DFT results

ordered Al₀.₂₅Ga₀.₇₅N (space group P3m1, No. 156) was studied in DFT-PBE (remark: doubtful: it includes the strain energy of another functional's geometry), where its ΔHf equals -0.68 eV/atom. Within DFT-PBE, Al₆PN₂As₃ (space group P31m, No. 157) is found to have a ΔHf of -0.55 eV/atom. ZnSiN₂ (space group P3m1, No. 156) was studied in optB88-vdW, where its ΔHf equals -0.63 eV/atom. Al₆SbP₂As₃ (space group Cm, No. 8) was studied in DFT-PBE, where its ΔHf equals -0.46 eV/atom. spinel CuCo₂S₄ was studied in DFT-PBEsol, where its ΔHf equals -0.54 eV/atom. Mg₃Zn₂CdTe₆ (space group P31m, No. 157) was studied in DFT-PBEsol, where its ΔHf equals -0.59 eV/atom. Within DFT-PBEsol, Si4GeC2Sn (space group Pm) is found to have a ΔHf of 0.35 eV/atom. ordered CrCl₁.₅Br₁.₅ (space group R3, No. 146) was studied in DFT (LDA) (remark: doubtful: it includes the strain energy of another functional's geometry), where its ΔHf equals -1.19 eV/atom.